hydroxylated monoclinic HfO2(001), with 7.6 bridging OH per nm², C atom (bonded to H, O and 2 C) of intact adsorbed iPrOH, coverage 0.95 per nm² | r2SCAN ΔSCF on r2SCAN+rVV10 geometries (remark: its lab check passed, but had no case like this) | C 1s binding energy (referenced to the vacuum level of the adsorbate-free surface, calibrated to one measured line) 292.09 eV
α-cristobalite SiO$_2$(101) with 4.9 Q³ silanols/nm², C atom (in C4H13N2O3Si; bonded to 3 H and N; one of 3 alike) of the adsorbed product of the step O-SiH(NMe2)2* + O3 → O-SiH(NMe2)(NMeCH2-OOOH)* (earlier: SiH(NMe2)3 binds at O-H and loses NMe2 as HNMe2), adsorbate coverage of 0.61 per nm² | PBEsol ΔSCF on r2SCAN+rVV10 geometries (remark: its lab check passed, but had no case like this; the product may have lower forms) | C 1s binding energy (referenced to the vacuum level of the adsorbate-free surface, calibrated to one measured line) 291.34 eV